DFT results

crystal, space group, theory, calculated bandgap energy [eV]
HfFeSi3, Pnma, r2SCAN meta-GGA, 0.00